First-principles data

an O vacancy near the interface of amorphous SiO2 on monolayer MoS2, 5.1 Å into the amorphous SiO2 from interface 1, at a site bonded to 2 Si
functional: TASK
remark: one site in one model; one charge is only metastable; not converged with the cell's size; the same calculation in HSE06 missed its lab check
transition level above valence band of monolayer MoS2 (+2/0): -0.11 eV